compound & space group & case & theory & remark & result \\
\hline
TS2 for Si–O bond cleavage in Si(OH)$_2$F-OSi(OH)$_3$ (SiO$_2$ cluster model) by aqueous H$_2$F$_3$⁻ & - & 3 further explicit waters, etchant at 1 mol/L, associative path; at this point: H transfer & B3LYP-D4/C-PCM & - & Si-O bond distance (bond to the leaving group) 1.884 Å; absolute value of the imaginary frequency 436 cm⁻¹ \\
atomic F on the Ru(0001) surface & - & the most weakly bound atom of an adsorbed layer of 10.5 F atoms/nm² (6 per cell), with the others left on the surface, most stable site & rev-vdW-DF2 & - & F vibrational frequency (lowest of three modes, frozen lattice) 141 cm⁻¹; ν$_{mid}$(F) (middle of 3 modes, fixed host) 170 cm⁻¹; F vibrational frequency (highest of three modes, frozen lattice) 345 cm⁻¹ \\
the Ta adatom on Si-terminated C40 TaSi2(10-11) & - & top atoms shifted to the lowest form found in the cut's own cell & r2SCAN & not checked against measurements; its lowest form is Ta on Si's site plus Si adatom; a lower path may exist & Vineyard prefactor for hopping along [010] 0.43 THz; absolute value of the imaginary vibrational frequency at the transition state, along [010] 2.5 THz \\
m-hafnia & - & point defect N$_{\mathrm{i}}$, μ$_{tot}$(q = -2) = 1 μB, μ$_{tot}$(q = -3) = 0 μB & HISS & one charge is never the lowest (negative U); the same atoms are lower as another defect; the carrier changes its orbital on the way; the host also self-traps holes; such barriers missed their lab check, and real ones can be far lower & E$_b$ (Marcus), hole capture, q = -3 0.40 eV \\
CH$_3$NH$_2$* → CH$_3$* + NH$_2$* over the Si-terminated (011) facet of PtSi (b < a < c) & - & - & optB88-vdW//rev-vdW-DF2 & not checked against measurements & Δ$_r$E for separately adsorbed species -1.29 eV \\
gaseous GeMe⁻ & - & triplet, anion of: methylgermanium & ωB97X-D3(BJ) & - & r(Ge-C) 2.066 Å \\
aqueous cleavage of the Ti-N bond of Ti(OH)3-NHTi(OH)3 (a cluster model of the oxidised surface of a nitride of Ti) by NH2OH (by its O) & - & 3 additional explicit water molecules, 1 M etchant, pathway in which the metal first binds the incoming group & LC-ωPBE-D3(BJ)/SMD//B3LYP-D4 & this method missed its lab check; in ωB97M-V/SMD it lies below a neighboring minimum, so is no barrier from that side; includes the metal's uptake of water; the metal may hold too few waters; forms with a further bridge, which can be much lower, were left out & ΔG of TS1 for Ti-O bond formation at 25 °C with respect to the separate reactants -4.6 kJ/mol; ΔG(separated reactants → TS2) at 25 °C (H transfer) -9.7 kJ/mol \\
bare (111)-oriented copper surface & - & C atom (bonded to 2 H, O and C; one of 2 alike) of intact adsorbed ethylene glycol, 1.14 nm⁻² coverage & PBEsol ΔSCF on r2SCAN+rVV10 geometries & not checked against measurements & core-level C 1s binding-energy shift (relative to C bonded to 2 H, O and C in gaseous glycol, after adding the adsorbate-free surface's work function) -1.56 eV \\
non-crystalline InGaZnO$_4$ formed by cooling at 3 kelvin per picosecond & - & O atom (bonded to 2 In and 1 Zn at 1.86 to 2.10 Å), non-defective cell, melt-quench realization 8 & HSE06 on r2SCAN geometries & such values missed their lab check; a learned potential made the glass & ¹⁷O C_Q 4.47 MHz \\
SiF$_3$* on NiSi(010) (Ni/Si termination, cell with b < a < c) & - & - & rev-vdW-DF2 & this method missed its lab check & ΔE$_f$ (vs. HF(g), SiH$_4$(g), H$_2$(g)) -4.53 eV \\
interstitial Ir in a-SiN:H with 20 at.% H & - & charge state 0, averaged over cells & PBEsol on r2SCAN geometries & not checked against measurements; the glass is a bond-switching model; may be too low, as a lower state was found & migration barrier over 10 Å from the lowest-energy site 3.51 eV \\
alpha-quartz silicon dioxide & P3$_2$21, no. 154 & (F$_{\mathrm{O}}$ + V$_{\mathrm{Si}}$) complex, charge -2, spin 1/2, about C1 symmetry, nucleus: Si with 4 O at 1.60 to 1.65 Å, 1.6 Å from the atom with the most spin & HSE06 & HSE06, which gave the structure, may spread the hole too far; the isotropic part lacks core polarization & smallest-magnitude principal value of the ²⁹Si hyperfine tensor 30.7 MHz; ²⁹Si A-tensor principal component of second-largest magnitude 34.4 MHz; ²⁹Si principal hyperfine coupling constant of largest magnitude 37.2 MHz \\
amorphous oxide of In and Zn in the atomic ratio 1:1 & - & O atom (bonded to 1 In and 3 Zn at 1.92 to 2.11 Å), non-defective cell, melt-quench realization 3 & r2SCAN & such values missed their lab check; a learned potential made the glass & ¹⁷O C_Q 1.72 MHz; EFG tensor asymmetry 0.13 \\
Ag diffusion along the Σ9 (221)[1-10] STGB in fcc Au & - & - & r2SCAN & this method missed its lab check & energy barrier for migration along [1-10] of the pair formed by Ag on an Au site and an Au vacancy 0.42 eV; energy barrier for migration along [11-4] of the pair formed by Ag on an Au site and an Au vacancy 0.52 eV; Ag interstitial/interstitialcy migration energy, [11-4] direction 0.50 eV \\
*CH$_2$CO → *CH$_2$C + *O over Pt(111) & - & - & rev-vdW-DF2 & this method missed its lab check & activation barrier relative to the adsorbed reactant 2.19 eV; apparent activation energy relative to the gas-phase reactant 0.33 eV \\
*BHCl → *BCl + *H over Ni(111) & - & - & r2SCAN+rVV10//rev-vdW-DF2 & not checked against measurements & Δ$_r$E for separately adsorbed species -0.35 eV \\